With LDA, we obtain for Zr3SiSe (space group Cmcm, No. 63) a calculated band gap of 0.00 eV.

With HISS, we obtain for Heusler MnRh2Al a calculated band gap of 0.00 eV.

Calculations on HfZrSnS6 (space group Cm, No. 8) with DD-r2SCANH yield a calculated band gap of 1.77 eV.

Calculations on HgBr3 (space group C2, No. 5) with HSE06 (remark: doubtful: it relaxed to a cell whose proportions differ from the given one's by over 8%) yield a calculated band gap of 3.17 eV.